{"compound": "orthorhombic SrZrSe₃", "space_group": "No. 62", "method": "GGA-PBEsol", "heat of formation [eV/atom]": -1.63}